Computed values

We ran DFT (r2SCAN) on SrCa2Ga (P4mm) and found that its ΔE_f is -0.23 eV per atom. We ran hybrid DFT (HSE06) on Ag2MgGeSeTe3 (Cm) and found that its ΔE_f is -0.41 eV per atom. We ran DFT (LDA) on Mo2RhNi (Pmmm) and found that its ΔE_f is -0.12 eV per atom. We ran hybrid DFT (HSE06) on CaPtH4 (Immm) (remark: doubtful: it includes the strain energy of another functional's geometry) and found that its ΔE_f is -0.56 eV per atom. When Ti2Tl (I4/mmm) is calculated with DFT (r2SCAN), the ΔE_f is -0.04 eV per atom. When Zn4GeSe5 (I4) is calculated with PET-OMAD-S (machine-learned potential), the ΔE_f is -0.41 eV per atom. When Cs2Sr2PBi (P4mm) is calculated with SevenNet-l3i5 (machine-learned potential), the ΔE_f is -0.71 eV per atom. We ran DFT (r2SCAN) on Ni4MnCu3 (Fmm2) and found that its ΔE_f is -0.02 eV per atom. We ran PET-OMat-S (machine-learned potential) on NaLaTe2 (P-3m1) and found that its ΔE_f is -1.39 eV per atom. When HfV2Al2In2 (Imm2) is calculated with r2SCAN-L, the ΔE_f is -0.07 eV per atom. When Nb2CrMn (Fm-3m) is calculated with DFT (r2SCAN), the ΔE_f is 0.10 eV per atom. We ran DFT (LDA) on SrIn2H2 (P-3m1) and found that its ΔE_f is -0.42 eV per atom. We ran PET-OMAD-S (machine-learned potential) on Cs2MgGeTe4 (I-42m) and found that its ΔE_f is -0.70 eV per atom. We ran r2SCAN+D3(BJ) on Zr2Pd4HgAu (Cmmm) and found that its ΔE_f is -0.68 eV per atom. When TiMo6Ga (Amm2) is calculated with r2SCAN+SOC, the ΔE_f is -0.07 eV per atom. We ran DFT (PBEsol) on Zr2AgCd (P4/mmm) and found that its ΔE_f is -0.11 eV per atom.